Calculated properties

| compound | symmetry | method | formation energy [eV per atom] |
|---|---|---|---|
| N1 Ti3 | R3̄c | SevenNet-0 (machine-learned potential) | -1.03 |